DFT results

Task: estimate the r²SCAN result for Au7LaBa4F32 (P1, #1).
Answer: shear modulus 9 GPa and Young's modulus of elasticity 25 GPa

Q: What does r²SCAN give for GaCuTeSe (Cc, #9)?
A: The crystallographic density Dx is 5.77 g/cm3, the E_hull (compound itself excluded from the hull) is 14 meV per atom and the atomization energy per atom is 3.33 eV/atom.

Q: What does HSEsol give for In2GeTe4 (I-4, #82)?
A: The net magnetization is 0.00 Bohr magnetons per atom.

Q: What does r2SCAN+U give for In7GeV8O28 (P1, #1)?
A: The bulk modulus B0 is 117 GPa.

Q: What does the study of a defect (r2SCAN, against HSE06's band edges) give for K on Ca's site in Ca3Si2P4 (P21/c)?
A: The mid-gap defect formation energy in the most favourable chemical-potential limit is 0.83 eV.

Q: What does HSE06 give for BaGe2P2 (P4_2mc, #105)?
A: The calculated min. direct gap is 1.35 eV and the calculated band gap in the presence of spin-orbit coupling is 1.25 eV.

Task: estimate the r2SCAN+rVV10 result for In16SiAs15 (I-43m, #217).
Answer: net magnetization 0.00 Bohr magnetons per atom

Q: What does r²SCAN give for CsCl-type RuSi?
A: The shear modulus is 119 GPa and the Young's modulus of elasticity is 313 GPa.

Q: What does r²SCAN give for the point defect O_i in InCu2Pd8 (C2/m, #12)?
A: The single-atom oxygen binding energy in the host is -0.40 eV, the ΔV on adding one O atom is 11.7 Å^3 and the net spin moment change of the simulation cell after inserting one oxygen atom is 0.00 μB.

Task: estimate the r²SCAN result for TiNi3-type ThPd3 (P63/mmc).
Answer: crystallographic density Dx 12.36 g/cm3, E_hull (compound itself excluded from the hull) -100 meV per atom, atomization energy per atom 5.51 eV/atom and D(EF) 0.22 per eV per atom

Q: What does r²SCAN give for the (100) face of Mg3Ba2F10 (C2/m, #12)?
A: The E_surf is 0.67 J/m2.

Q: What does r²SCAN give for TaAlO3 (C2/m, #12)?
A: The ΔEf is -2.32 eV/atom.

Q: What does r²SCAN give for Co2MgGd2 (Cmmm, #65)?
A: The shear modulus is 28 GPa and the Young's modulus of elasticity is 72 GPa.

Q: What does r²SCAN give for the (10-1) face of PdHf15C8N8 (P1, #1)?
A: The E_surf is 2.35 J/m2.

Task: estimate the r2SCAN+rVV10 result for the (01-12) surface of Rb4MgBr6 (R-3c).
Answer: E_surf 0.30 J/m2

Q: What does HSE06 give for NaTi(CO3)(PO4) (P21)?
A: The calculated min. direct gap is 4.63 eV.

Task: estimate the r²SCAN result for YBO3 (Cmcm, #63).
Answer: ΔEf -3.38 eV/atom

Task: estimate the RPBE result for the (110) face of RuNb2Ta2 (I4/mmm, #139).
Answer: hydrogen adsorption energy calculated with the RPBE functional -0.86 eV, ΔE_OH* (RPBE) -1.64 eV and H adsorption energy minus OH adsorption energy (RPBE) 0.78 eV

Q: What does G₀W₀@HSE06 give for HgAgSbSe2 (P2_1/m, #11) (start: HSE06)?
A: The min. Eg^dir (G0W0, HSE06 start) is 0.91 eV and the minimum direct gap minus fundamental gap (G0W0 on HSE06) is 0.19 eV.

Q: What does the study of a defect (r2SCAN, against HSE06's band edges) give for interstitial Co in fergusonite LuNbO4 (C2/c)?
A: The mid-gap defect formation energy in the most favourable chemical-potential limit is 1.41 eV and the interstitial formation energy at mid-gap (elemental reference) is 1.41 eV.

Q: What does r²SCAN give for La6Pb3N2 (I4/mmm)?
A: The shear modulus is 28 GPa and the Young's modulus of elasticity is 71 GPa.

Q: What does rev-vdW-DF2 give for Pt11AsS24 (R-3, #148)?
A: The cell volume per atom is 18.4 A^3/atom.

Task: estimate the r²SCAN result for the (001) face of Sn2Al2La3 (Immm, #71).
Answer: E_surf 0.61 J/m2

Task: estimate the r²SCAN result for SnBrCl (Pnma, #62).
Answer: calculated min. direct gap 3.00 eV